Simulation summary

molybdenum disilicide (I4/mmm), molybdenum antisite on the silicon site paired with silicon interstitial, most stable of the geometries considered; r²SCAN + dilute-defect thermodynamics (remark: not checked against measurements; may not be converged with the cell's size); effective (Arrhenius) formation energy at 300 °C (stoichiometric crystal): 8.89 eV; effective (Arrhenius) formation energy at 300 °C (0.2 at.% excess Mo): 5.35 eV; effective (Arrhenius) formation energy at 300 °C (0.2 at.% excess Si): 11.28 eV